DFT results

| crystal | space group | system | theory | remark | ²⁷Al nuclear quadrupole coupling constant (NQCC) [MHz] | net unpaired spin inside the atomic Voronoi polyhedron [electrons] |
|---|---|---|---|---|---|---|
| wurtzite AlN | - | Li(Al) center, charge -1, spin 1/2, about C3v symmetry, nucleus: Al with 4 N at 1.89 to 1.91 Å, 2.83 Å from the atom with the most spin | PBEsol on HSE06 geometries | - | 2.28 | -0.001 |
| α-Al2O3 | R-3c | Ga on Al's site next to Hf on Al's site, charge 0, spin 1/2, about C3 symmetry, nucleus: Al with 6 O at 1.80 to 2.00 Å, 3.79 Å from the atom with the most spin, mean of 3 alike | DD-PBE0 on HSE06 geometries | this charge is never the stable one | -5.06 | 0.003 |